Compound & Case & Functional & Remark & Result \\
\hline
polar orthorhombic (Pca21) Hf0.5Zr0.5O2 with Ba on 6.25% of the cation sites and compensating vacancies on 3.12% of the O sites & (111)-oriented film at +2% biaxial strain, single Hf15Zr15Ba2O62 special quasirandom structure & DFT-LDA & not checked against measurements; the polar phase is strongly distorted & mean static k value at fixed strain 29.0; static dielectric constant perpendicular to the film plane at constant strain 26.2; tr(ε∞)/3 5.25; κ along the long axis a (static, fixed strain) 24.1; ε22(0), electronic plus ionic, at fixed strain 28.0; κ along the polar axis c (static, fixed strain) 35.0 \\
polar orthorhombic (Pca21) Hf0.5Zr0.5O2 with La on 6.25% of the cation sites and compensating vacancies on 1.56% of the O sites & (111) film at +3% biaxial strain, one quasi-random Hf15Zr15La2O63 cell & DFT-LDA & not checked against measurements & mean static k value at fixed strain 31.9; static dielectric constant perpendicular to the film plane at constant strain 30.6; tr(ε∞)/3 5.27; κ along the long axis a (static, fixed strain) 23.6; ε22(0), electronic plus ionic, at fixed strain 30.9; κ along the polar axis c (static, fixed strain) 41.2 \\
polar orthorhombic (Pca21) ZrO2 with Zn on 3.12% of the cation sites and Mo on 3.12% of the cation sites & cell and ions relaxed to zero stress, single Zr30ZnMoO64 SQS cell & DFT-LDA & - & mean static k value at fixed strain 26.1; κ along the long axis a (static, fixed strain) 22.4; ε22(0), electronic plus ionic, at fixed strain 28.3; κ along the polar axis c (static, fixed strain) 27.6 \\
tin-doped monoclinic HfO2, S.G. P21/c, 6.25% cation-site doping, 3.12% of O sites vacant and uncompensated & cell and ions relaxed to zero stress, single Hf30Sn2O62 SQS cell & HSE06 hybrid DFT & not checked against measurements & mean static k value at fixed strain 18.0; tr(ε∞)/3 4.44; lowest principal static dielectric constant at constant strain 15.7; intermediate principal static κ at fixed strain 18.3; largest principal static εr at constant strain 19.9 \\